| compound | space group | method | shear modulus [GPa] | Young's modulus [GPa] |
|---|---|---|---|---|
| NaBaAsS₃ | P3̄ | r²SCAN+D3 | 12 | 31 |
| GaAlN2 | Pmn21 | r²SCAN+rVV10 | 122 | 306 |
| TiMo2Si6 | Fmmm | r²SCAN | 159 | 373 |
| AgGaGeSe4 | I-4 | r²SCAN+rVV10 | 20 | 50 |
| NdHf₃S₆ | Cmcm | r²SCAN+rVV10 | 40 | 101 |
| Ga₆As₄O₁₅ | P1̄ | r²SCAN | 27 | 71 |
| TaMo₃ | P4/mmm | r²SCAN | 115 | 300 |
| Hf₂Al₃ | Fdd2 | r²SCAN | 76 | 188 |
| AcN | P6₃mc | r²SCAN | 18 | 50.2 |
| BiSbAs | P-3m1 | r²SCAN+rVV10 | 24 | 60 |
| CaGe | Cmcm | r²SCAN | 38 | 91 |
| NaAl₄W₃Re₄O₂₇ | Pmc2₁ | r²SCAN | 78 | 192 |
| Rb₂WOF₆ | Cm | r²SCAN+U+rVV10 | 3 | 7 |
| AsTe₂ | P2₁/c | r²SCAN+rVV10 | 11 | 27 |
| NiGe₂ | Fm3̄m | PBEsol | 36 | 97 |
| InSn2SbO8 | C2/c | r²SCAN | 85 | 221 |
| ZnGa₂SiSb₄ | I4̄ | r²SCAN+rVV10 | 35 | 87 |
| LiCu₂VS₄ | P222 | r²SCAN | 12 | 32 |
| TlPbLaSi₃O₉ | P1̄ | r²SCAN | 28 | 71 |
| ordered Ga₀.₂Al₀.₈As | I4̄ | r²SCAN+rVV10 | 45 | 113 |
| Ti₂Nb₃Co₄CuGe₅ | C2 | r²SCAN | 99 | 249 |
| ZrSn2O6 | Pnnm | r²SCAN | 98 | 255 |
| TiNbMn₂Ni₄Sb₄ | I4̄ | r²SCAN | 65 | 167 |
| InSiAsS | R3m | r²SCAN+rVV10 | 22 | 54 |